Calculated properties

With r²SCAN+rVV10, we obtain for monoclinic (P21/c) Hf0.5Zr0.5O2 with Mg on 6.25% of the cation sites and Nb on 12.5% of the cation sites (stress-free, one quasi-random Hf13Zr13Nb4Mg2O64 cell) a mean Bader net atomic charge on niobium of 2.86 e, a mean Bader net atomic charge on hafnium of 2.72 e, a mean Bader net atomic charge on zirconium of 2.68 e, a mean Bader net atomic charge on magnesium of 1.78 e and a mean Bader net atomic charge on oxygen of -1.33 e.